DFT results

V2NbCo3 (#123) by HSEsol (remark: doubtful: it relaxed to a cell whose proportions differ from the given one's by over 8%) -> magnetic moment 0.99 Bohr magnetons per atom
ZrRuMnAl (F-43m) by DFT-PBEsol -> average DOS within approximately ±0.2 eV of the Fermi level 1.099 states/eV per atom, average electron speed at the Fermi level 1.679 10⁵ m/s, electron spin polarization in an energy window around E_F -90.62 %, max. atomic spin moment m_s 1.960 μB, spin-orbit-induced magnetic anisotropy energy (positive for an easy axis) 0.000 meV atom⁻¹, K_u 0.000 MJ/m³
PbMgYTaO6 (#216) by DFT-HSE06 -> D_calc 8.048 g/cm^3, average nearest-neighbor distance 2.128 Å, unit-cell edge length a 7.900 Å, ⟨d_NN⟩ (Pb site, 12-fold coordination) 2.793 Å
C6H4BClF3NO2 (C2/c) by rVV10 (remark: doubtful) -> harmonic average of the effective mass of holes over crystal directions 6.565 m_0
PdNi2AgIn2 (#65) by DFT-r2SCAN -> average DOS within approximately ±0.2 eV of the Fermi level 0.550 states/eV per atom
MgHgZn2TeSe3 (#8), biaxial ε_∥ = +3%, (001) plane by PET-OMat-S (machine-learned potential) -> total energy per atom referenced to zero strain 7.690 meV atom⁻¹, mean in-plane normal stress in the tension-positive convention 1.442 GPa
MgSn3O4 (#107), applied [110]–[001] shear of +3.6% by DFT (LDA) -> harmonic average of the effective mass of holes over crystal directions 0.925 m_0
Fe2Pt2Pd5 (#12), spin-paired calculation by DFT-PBEsol -> V/N 13.7 A^3/atom